Sr6ScGa(BO3)6 in R-3 by HSE06 → formation energy -2.9 eV/atom
Co3Pd2 in I4/mmm by r2SCAN → bulk modulus 186 GPa